Simulation summary

Q: What does DFT-r2SCAN give for Zr4ScSe8 (R-3m)?
A: The real permittivity ε′ at 633 nm is 9.7 and the imaginary part of the dielectric constant at a wavelength of 633 nm is 6.2.

Q: What does r2SCAN+U give for Ni2GdO4 (Fd-3m)?
A: The Im ε_inter at ħω = 3 eV is 0.40 and the Im ε_inter at ħω = 5 eV is 3.5.